Compound & Method & Remark & Result & observed \\
\hline
Ni(001) on ZrO2(111) (baddeleyite structure) & r2SCAN+rVV10 with HSE06 band edges & - & electron barrier height 1.65 eV & Ni on ZrO2: Schottky barrier for electrons 3.2 eV (ALD film on (100) Si, internal photoemission) \\
TaGe$_{2}$(10$\bar{1}$1)/YTaO$_{4}$(001) & r2SCAN+rVV10 with HSE06 band edges & this method failed a lab check: a barrier's change between two metals on one substrate & electron barrier height 1.79 eV; hole barrier height 3.85 eV & - \\
Pt(111)/Ca$_{2}$Ge(001) & r2SCAN+rVV10 with HSE06 band edges & this method failed a lab check: a barrier's change between two metals on one substrate & electron barrier height 0.702 eV; hole barrier height -0.00770 eV & - \\
α-W(100)/SiO$_{2}$(001) [I$\bar{4}$2d] & r2SCAN+rVV10 with HSE06 band edges & this method failed a lab check: a barrier's change between two metals on one substrate & electron barrier height 2.92 eV; hole barrier height 4.91 eV & W on SiO2 (amorphous): Schottky barrier for electrons 3.6 eV (film, 300 K, photoelectric threshold, metal into oxide, internal photoemission) \\